First-principles data

## iron dichloride (space group P4_2/mnm), (100)-oriented surface, 14.9 Å film
PW91 results
remark: not the ground state
magnetic moment per atom: 1.3 μB per atom

## In4AlGaP4As2 (space group C222)
GGA-PBE results
directional harmonic mean hole mass ⟨1/m_h*⟩⁻¹: 0.108 m_e

## 4H hexagonal metallic silver, substitutional Pt (Pt(Ag)) (site 2 of 2), 6.25% Pt
GGA-PBE results
remark: doubtful
electronic density of states near the Fermi level (within about 0.4 eV): 0.301 states/eV per atom

## niobium diarsenide (space group I4/mmm), neutral Nb vacancy (V(Nb)), 27-atom cell
PBE+D3(BJ) results
electronic density of states near the Fermi level (within about 0.4 eV): 0.445 states/eV per atom

## Fe2Pt3Ni (space group P2/m), (001)-oriented surface, 6.6 Å film
GGA-PBE results
electronic density of states near the Fermi level (within about 0.2 eV): 1.131 states/eV per atom
near-E_F spin polarization: -58.82 %
largest single-site spin moment (m_max): 3.119 μB

## OsFeSb3As (space group Pm), P at the Sb position (P(Sb)) (next to 2 Fe, 1 Os and 3 Sb), 16.7% P
MS2 results
electronic density of states near the Fermi level (within about 0.4 eV): 0.234 states/eV per atom

## Fe6Co5Ni (space group Cmmm), (010) surface, 5.9 Å film
r²SCAN results
electronic density of states near the Fermi level (within about 0.2 eV): 0.659 states/eV per atom
near-E_F spin polarization: -65.75 %
largest single-site spin moment (m_max): 3.149 μB

## niobium disilicide (space group P3_212), neutral Si vacancy (V(Si)), 27-atom cell
GGA-PBE results
electronic density of states near the Fermi level (within about 0.4 eV): 0.350 states/eV per atom

## Sb2SeTe2 (space group R3m), two-dimensional (2D) nanosheet, 1 layer
PBE+D3(BJ) results
remark: doubtful
E_vac − E_VBM: 4.9 eV

## Ca3SnH2 (space group Cmcm), (110)-oriented surface, 20.7 Å film
PET-OMat-S (machine-learned potential) results
surface energy γ: 0.6 J m⁻²

## NbMo3S8 (space group Imm2), N at the S position (N(S)) (site 4 of 4), 6.25% N
r²SCAN results
remark: doubtful: the average over energy may be far from the value at the Fermi level itself, and can even change the other way
electronic density of states near the Fermi level (within about 0.4 eV): 0.224 states/eV per atom

## Nb2VCN2 (space group I4/mmm), neutral Nb-on-vanadium antisite defect (Nb(V)), 30-atom cell
WC results
electronic density of states near the Fermi level (within about 0.4 eV): 0.519 states/eV per atom